Computed values

Within RPBE, a silicon dangling bond with two O back-bonds and one Si back-bond near the SiO₂/Si(110) interface (1.4 Å into the amorphous SiO2 from interface 1, total charge 0, reaction: Si-H + H′2 → Si-H′ + HH′) (remark: one path at one site in one model; the same calculation in HSE06 missed its lab check) is found to have a reactant-state energy measured from the neutral passivated site and a gas-phase H₂ molecule at infinite separation of 0.88 eV, an energy of the activated complex (ref. charge-neutral passivated site alone and free H₂) of 2.68 eV and an energy of the final state with respect to the neutral passivated site alone and a free H₂ molecule of 0.28 eV.